bilayer of WSSe (S-W-Se from the bottom) on MoSe2 in AbA AcA stacking, stacking sequence read from the bottom up, capital letters denote anions, lattice-matched by strain
functional: optB86b-vdW
remark: not checked against measurements; sensitive to the choice of valence shells
relative stacking energy (AbA BaB set to zero): 70.59 meV per unit cell
interlayer gap Δz between the interfacial atomic planes: 3.682 Å

bilayer of H-WSTe (S-W-Te from the bottom) on MoSe2 in AbA AcA stacking, stacking sequence read from the bottom up, capital letters denote anions, lattice-matched by strain
functional: optB86b-vdW
remark: not checked against measurements; sensitive to the choice of valence shells
relative stacking energy (AbA BaB set to zero): 72.29 meV per unit cell
interlayer gap Δz between the interfacial atomic planes: 3.664 Å